Mg10InAs (space group Amm2, #38) / PBE+D3(BJ) (remark: doubtful: it includes the strain energy of another functional's geometry) / enthalpy of formation: -0.06 eV atom⁻¹
SbI3Cl5F3 (space group P1, #1) / r²SCAN+D3(BJ)-ATM / enthalpy of formation: -1.06 eV atom⁻¹
ordered NiCl1.5Br0.5 (space group C2/m, #12), 2D slab, 1 layer / rev-vdW-DF2 / enthalpy of formation: -0.67 eV atom⁻¹
TiPt2TeSSe4, 2D slab / revPBE (remark: doubtful: it includes the strain energy of another functional's geometry) / enthalpy of formation: -0.51 eV atom⁻¹
MnVCS (space group P3m1, #156) / GGA-PBEsol / enthalpy of formation: -0.37 eV atom⁻¹
PdCo3Si8 (space group Cmmm) / r²SCAN+rVV10 (remark: doubtful: it includes the strain energy of another functional's geometry) / enthalpy of formation: -0.37 eV atom⁻¹
Mg2SnZnO4 (space group Cmmm, #65) / WC / enthalpy of formation: -1.89 eV atom⁻¹
ordered ScGa0.5Al0.5O3 (space group R3, #146) / PW91 / enthalpy of formation: -3.05 eV atom⁻¹
PdNiAuAg (space group Cm, #8) / LDA (remark: doubtful: it includes the strain energy of another functional's geometry) / enthalpy of formation: 0.11 eV atom⁻¹
Sb2Se3 (space group Pnma, #62) / r²SCAN+D4 (remark: doubtful: it includes the strain energy of another functional's geometry) / enthalpy of formation: -0.28 eV atom⁻¹ [experimental value: formation enthalpy = -127.7 kJ/mol (298 K)]
Ta4Nb2C3 (space group Cm) / GGA-PBE (remark: doubtful: it includes the strain energy of another functional's geometry) / enthalpy of formation: -0.59 eV atom⁻¹
ordered W0.5Mo0.5Si2 (space group C2/m, #12) / GGA-PBE (remark: doubtful: it includes the strain energy of another functional's geometry) / enthalpy of formation: -0.40 eV atom⁻¹
YCI (space group C2/m, #12), 2D slab, 1 layer / SevenNet-0 (machine-learned potential) (remark: doubtful: it includes the strain energy of another functional's geometry) / enthalpy of formation: -0.99 eV atom⁻¹
ZrTa2Ga9 (space group C2/m, #12) / SevenNet-0 (machine-learned potential) / enthalpy of formation: -0.28 eV atom⁻¹
Hf4PtCd (space group C2/m, #12) / GGA-PBE / enthalpy of formation: -0.38 eV atom⁻¹
Mg2CdZn3O6 (space group R3, #146) / GGA-PBEsol / enthalpy of formation: -1.78 eV atom⁻¹
Zr5ScVTe2 (space group Amm2) / LDA / enthalpy of formation: -0.51 eV atom⁻¹
NbMoS4 (space group C2/m, #12), 2D slab, 1 layer / PET-OMAD-S (machine-learned potential) (remark: doubtful: it includes the strain energy of another functional's geometry) / enthalpy of formation: -1.05 eV atom⁻¹
ordered Sn0.25Ge0.125Si0.625 (space group Cm, #8) / r²SCAN (remark: doubtful: it includes the strain energy of another functional's geometry) / enthalpy of formation: 0.13 eV atom⁻¹
Mn2HgS3 (space group Imm2, #44) / GGA-PBE / enthalpy of formation: -0.39 eV atom⁻¹
TiW3Fe8 (space group P3m1, #156) / GGA-PBEsol (remark: doubtful: it includes the strain energy of another functional's geometry) / enthalpy of formation: -0.05 eV atom⁻¹
ordered Mg0.5Cd0.5Se0.75Te0.25 (space group P3m1, #156) / PET-MAD-S 1.6 (machine-learned potential) / enthalpy of formation: -1.02 eV atom⁻¹
ordered W0.25Mo0.75Se2 (space group Pmm2, #25) / LDA (remark: doubtful: it includes the strain energy of another functional's geometry) / enthalpy of formation: -0.69 eV atom⁻¹
SrPbF4 (space group R-3m, #166) / PET-MAD-S 1.6+D3(BJ) (machine-learned potential) / enthalpy of formation: -3.46 eV atom⁻¹
ordered Mg0.5Zn0.5O (space group C2/m, #12) / GGA-PBE (remark: doubtful: it includes the strain energy of another functional's geometry) / enthalpy of formation: -1.93 eV atom⁻¹
Zn2AsBr (space group R3m, #160) / PET-OMAD-S (machine-learned potential) / enthalpy of formation: -0.34 eV atom⁻¹
tetragonal MoSi2 / LDA / enthalpy of formation: -0.58 eV atom⁻¹ [experimental value: formation enthalpy = -134 kJ/mol (298 K)]
MoSeTe (space group P21/m) / PBE+D3(BJ) / enthalpy of formation: -0.39 eV atom⁻¹
ordered CdSnAs1.5P0.5 (space group C2, #5) / LDA / enthalpy of formation: -0.08 eV atom⁻¹
MgSnGeO5 (space group Amm2, #38) / SevenNet-0 (machine-learned potential) / enthalpy of formation: -1.90 eV atom⁻¹
NbMoN2 (space group P-6m2) / AM05 (remark: doubtful: it includes the strain energy of another functional's geometry) / enthalpy of formation: -0.91 eV atom⁻¹
Cd6SeSTe4 (space group P3, #143) / LDA / enthalpy of formation: -0.43 eV atom⁻¹